First-principles data

DFT-PBEsol predicts that neutral Ir_i in Ba2 Ir1 Rh3 Sn4 (space group P-4m2, No. 115) (calculated in a cell of 30 atoms) has an electronic DOS in a window of about ±0.4 eV centered on the Fermi energy of 0.587 states/eV per atom. optB88-vdW predicts that Bi_Nb (site 2 of 2) in beta-NbPt3 (substituted fraction x = 1/8) has an electronic DOS in a window of about ±0.4 eV centered on the Fermi energy of 0.561 states/eV per atom. DFT-r2SCAN gives Ga1 Zn2 (space group I4/mmm, No. 139) an electronic DOS in a window of about ±0.4 eV centered on the Fermi energy of 0.233 states/eV per atom. mTASK predicts that Al substituting for Ga (site 2 of 5) in Rh3Ga5 (space group P-1) (1 in 20) has an electronic DOS in a window of about ±0.4 eV centered on the Fermi energy of 0.238 states/eV per atom.